Simulation summary

1. a-HfO<sub>2</sub>-coated a-SiO<sub>2</sub>, O vacancy with added 2 F (charge 0; 0.5 Å into the amorphous HfO2 from the interface; nearest its centre are Hf at 1.3 Å, O at 1.4 Å and F at 1.8 Å) in a stack: PBEsol on HSE06 geometries (remark: atoms' shifts narrowly missed their lab check; one small model of the interface; includes a wider rearrangement of the stack) initial-state O 1s XPS shift produced by the defect at a single atomic site 4.5 Å from its center 0.09 eV, initial-state O 1s XPS shift produced by the defect at a single atomic site 4.7 Å from its center 0.40 eV, initial-state O 1s XPS shift produced by the defect at a single atomic site 5.0 Å from its center 0.05 eV, initial-state O 1s XPS shift produced by the defect at a single atomic site 5.1 Å from its center 0.16 eV, initial-state Si 2p XPS shift produced by the defect at a single atomic site 5.4 Å from its center 0.26 eV, initial-state Hf 4f XPS shift produced by the defect at a single atomic site 5.5 Å from its center 0.64 eV